Formula; Symmetry; Case; Theory; Remark; Result
Hg8SeSTe6; Amm2; -; DFT-PBEsol; -; "D_calc 7.892 g cm⁻³; average nearest-neighbour interatomic distance 2.697 angstrom; unit-cell parameter a 9.054 angstrom; unit-cell parameter b 9.053 angstrom; c-axis length 12.74 angstrom; average distance from S to its 4 nearest neighbors 2.587 angstrom"
EuMg2Bi2; P-3m1; (0001) surface, 7.6 Å film; r2SCAN+D4; doubtful: it includes the strain energy of another functional's geometry; surface formation energy 0.6 J/m^2
Li4AsP3Se8; Cm; -; PET-OMat-S (machine-learned potential); -; ΔH_f -0.5 eV/atom
Pb2Sn2TeSe3; I4/mmm; -; PET-OMat-S (machine-learned potential); doubtful: the cell and its end members may not have kept one structure; PbSnTe2–PbSnSe2 mixing energy (P4/mmm endmembers as reference) 22.54 meV/atom
(11-20)-oriented In2PSb surface; P3m1; 8.9 Å thick film; revPBE+D3(BJ); -; ionization potential 4.7 eV
(1 1 0)-oriented LiMg2Ag surface; Fm-3m; 9.4 Å thick film; r2SCAN+rVV10; -; work function 4.0 eV
Li2In2TaNb3N8; C222; -; DFT-PBEsol; -; ΔH_f -0.7 eV/atom
PbSn2O3; P21/m; -; DFT-PBEsol; -; atomic volume 18 Å³/atom